Mn1 Ni2 Tl1 [Fm-3m] by PBE (remark: without LO-TO splitting) → highest phonon wavenumber at q = 0 (without LO–TO splitting) 197 1/cm
hieratite (K2SiF6), under uniaxial strain of +1.6% in the [001] direction by PBE → calculated density 2.579 g/cc, average nearest-neighbor distance ⟨dNN⟩ 1.989 angstrom, shortest Si–neighbor distance in the first coordination shell 1.719 angstrom, maximum distance from Si to its first-shell neighbors 1.724 angstrom, mean transverse strain ε_trans -0.480 % [experiment: unstrained K2SiF6 (cubic, Fm-3m): density 2.66 g/cm³]